hcp Ni (P63/mmc), (0001) surface, 11.9 Å film by EAM (force field) -> surface energy γ 1.57 J m-2 [experiment: Ni (Fm-3m): mean surface energy = 1.9 J/m²]
löllingite (iron diarsenide), (100) surface plane, slab thickness = 5.2 Å by GGA-PBEsol -> surface energy γ 1.36 J m-2
Si2CGe (P3m1), (11-20) surface, 8.5 Å film by GGA-PBEsol -> surface energy γ 0.37 J m-2
vanadium niobium oxide (VNbO4) (No. 109), (110) surface plane, slab thickness = 9.4 Å by r²SCAN -> surface energy γ 1.12 J m-2
scotlandite (lead(II) sulfite), (010) surface plane, slab thickness = 5.3 Å by GGA-PBE (remark: doubtful: it includes the strain energy of another functional's geometry) -> surface energy γ 0.25 J m-2
hcp lutetium(0001) slab, slab thickness = 13.4 Å by r²SCAN+SOC (remark: doubtful: it includes the strain energy of another functional's geometry) -> surface energy γ 1.33 J m-2
ordered Cd0.5Hg0.5Se0.5Te0.5(11-20) slab (No. 156), slab thickness = 9.1 Å by SevenNet-l3i5 (machine-learned potential) -> surface energy γ 0.10 J m-2
TaNbCN(11-20) slab (No. 156), slab thickness = 9.0 Å by MACE-MPA-0 (machine-learned potential) -> surface energy γ 2.39 J m-2
ordered Ga0.5Al0.5N(11-20) slab (No. 156), slab thickness = 7.9 Å by DFT-LDA (remark: doubtful: it includes the strain energy of another functional's geometry) -> surface energy γ 2.24 J m-2
yttrium scandium aluminum nitride (YScAlN3) (No. 156), (11-20) surface plane, slab thickness = 4.8 Å by PET-MAD-S 1.6 (machine-learned potential) -> surface energy γ 2.61 J m-2
sodium palladium carbide (Na2PdC2) (No. 164), (11-20) surface plane, slab thickness = 6.7 Å by PET-OMat-S+D3(BJ) (machine-learned potential) -> surface energy γ 0.63 J m-2
L11 NiCu(10-10) slab, slab thickness = 5.7 Å by PW91 (remark: doubtful: it includes the strain energy of another functional's geometry) -> surface energy γ 2.24 J m-2
C49-titanium disilicide(001) slab, slab thickness = 10.6 Å by GGA-PBEsol (remark: doubtful: it includes the strain energy of another functional's geometry) -> surface energy γ 1.82 J m-2
ordered Sn0.5Si0.5O2(010) slab (No. 65), slab thickness = 15.9 Å by GGA-PBE (remark: doubtful: it includes the strain energy of another functional's geometry) -> surface energy γ 1.08 J m-2
CuPt-ordered GaP0.5As0.5(11-20) slab, slab thickness = 4.0 Å by RPBE (remark: doubtful: it includes the strain energy of another functional's geometry) -> surface energy γ 0.41 J m-2
intermetallic VW(010) slab (No. 65), slab thickness = 8.8 Å by GGA-PBEsol -> surface energy γ 3.16 J m-2
calcium manganese silicide (CaMnSi) (No. 129), (100) surface plane, slab thickness = 7.9 Å by GGA-PBE -> surface energy γ 1.15 J m-2
titanium chromium aluminum carbide (TiCrAlC) (No. 164), (10-10) surface plane, slab thickness = 7.7 Å by r²SCAN (remark: doubtful: it includes the strain energy of another functional's geometry) -> surface energy γ 2.94 J m-2
intermetallic IrPtCoAl3(110) slab (No. 99), slab thickness = 6.1 Å by GGA-PBEsol -> surface energy γ 2.16 J m-2
L12 Pt3Zn(111) slab, slab thickness = 8.9 Å by MACE-MPA-0 (machine-learned potential) -> surface energy γ 1.45 J m-2
intermetallic W4Ag(010) slab (No. 69), slab thickness = 4.5 Å by EAM (force field) -> surface energy γ 2.12 J m-2
In5N2P3(11-20) slab (No. 160), slab thickness = 3.9 Å by MACE-MPA-0 (machine-learned potential) -> surface energy γ 0.41 J m-2
Hf3Zr2N5 (Immm), (010) surface, 4.5 Å film by r²SCAN -> surface energy γ 1.63 J m-2
beta-lithium aluminide(110) slab (No. 227), slab thickness = 9.0 Å by GGA-PBE -> surface energy γ 0.74 J m-2
Pt2SSe2Te (Cm), (010) surface, 3.8 Å film by GGA-PBE (remark: doubtful: it includes the strain energy of another functional's geometry) -> surface energy γ 0.54 J m-2
intermetallic Fe4Ni(110) slab (No. 87), slab thickness = 8.9 Å by MACE-MPA-0 (machine-learned potential) -> surface energy γ 2.71 J m-2
zinc-blende CuCl (F-43m), (110) surface, 13.1 Å film by GGA-PBE (remark: doubtful: it includes the strain energy of another functional's geometry) -> surface energy γ -0.23 J m-2
chromium nickel telluride (CrNiTe2) (No. 44), (010) surface plane, slab thickness = 17.1 Å by SevenNet-l3i5 (machine-learned potential) -> surface energy γ 0.67 J m-2
ordered Cd0.5Mg0.5S0.5Se0.5(11-20) slab (No. 160), slab thickness = 4.2 Å by GGA-PBE -> surface energy γ 0.33 J m-2
rhombohedral BiAlO3 (R3c), (11-20) surface, 8.0 Å film by PBE+D4 (remark: doubtful: it includes the strain energy of another functional's geometry) -> surface energy γ 1.61 J m-2
potassium nickel arsenide (K2NiAs2) (No. 63), (100) surface plane, slab thickness = 6.4 Å by DFT-LDA -> surface energy γ 0.31 J m-2
intermetallic CoNi3(0001) slab (No. 194), slab thickness = 6.0 Å by DFT-LDA (remark: doubtful: it includes the strain energy of another functional's geometry) -> surface energy γ 2.50 J m-2